rock-salt NpN | DFT-r2SCAN | density ρ: 13.63 g/cm³ | E_coh per atom: 6.13 eV atom⁻¹ [experiment: density = 14.19 g/cm³ (cubic)]
Na2Ba2In (space group I4/mmm) | DFT-r2SCAN | formation enthalpy: -0.26 eV atom⁻¹
CdSe (space group P6₃mc, #186) | DFT-HSE06 | calculated minimum direct band gap: 1.49 eV | density ρ: 5.48 g/cm³ | E_hull (compound itself excluded from the hull): -431 meV/atom [experiment: CdSe (cadmoselite, wurtzite type, P63mc): density = 5.66 g/cm³ (X-ray density); CdSe (hexagonal, P63mc): band gap = 1.8 eV]
Zn₃V₂O₈ (space group Cmce, #64), element: O, hole: whole | r2SCAN, with a whole hole | position of the first maximum in the first derivative of the full-core-hole O K-edge XAS spectrum: 530.5 eV | position of the first O K-edge XANES peak (full core hole): 531.0 eV | O K-edge XANES first-peak cross section (full core hole): 0.815 Mb | position of the oxygen K-edge absorption maximum in the full core-hole (FCH) approximation: 532.2 eV
LaMoO3 (space group Pnma), temperature: 300 | r2SCAN+U | r2SCAN+U BTE 4ph share of heat-carrying phonon scattering at T = 300 K: 7.5 % | mean free path at which the normalized cumulative κph reaches 0.5 at 300 K in r²SCAN+U BTE calculations: 50.1 nm
Hf2Pd3Au (space group P4mm), no spin | DFT-r2SCAN | shear modulus of elasticity: 66.7 GPa | Young modulus: 177 GPa
Ba₂ZnO₂I₂ (space group C2/m, #12) | HSEsol, of the electrons alone, at long wavelengths | birefringence: 0.076 | refractive index: 1.992
ScAl2Ge (space group I4/mmm) | DFT-r2SCAN | shear modulus of elasticity: 71 GPa | Young modulus: 169 GPa